DFT results

- initially clean α-Al2O3(0001) after substitution of O by 2 Cl (2.9 nm⁻²), recoil ejection of AlCl from the surface, kick along the outward normal to the group fragment of 1 Al and 1 Cl as a whole with ligands that it shared with its neighbours, which has 3 Al-O and 1 Cl-Al bonds to the surface and whose Al lies 2.31 Å below the highest atom, 1.37 nm² cell at 0 K, one trajectory after a recoil of 22.56 eV: r²SCAN molecular dynamics force pulling the fragment of 1 Al and 1 Cl back (at 60.58 fs) 0.57 eV/Å, force pulling the fragment of 1 Al and 1 Cl back (at 72.69 fs) 0.41 eV/Å, force pulling the fragment of 1 Al and 1 Cl back (at 85.25 fs) 0.34 eV/Å, force pulling the fragment of 1 Al and 1 Cl back (at 96.45 fs) 0.24 eV/Å